When the F–In complex (F(i)–In(Ga)) in wurtzite gallium nitride in P63mc, no. 186 (charge 0, spin 1/2, about C1 symmetry, nucleus: Ga with 4 N at 1.90 to 1.93 Å, 1.9 Å from the atom with the most spin) is calculated with DD-PBE0 on HSE06 geometries (remark: this charge is never the stable one; the sign means little, as η is near 1), the e²qQ/h for ⁶⁹Ga is 15.0 MHz.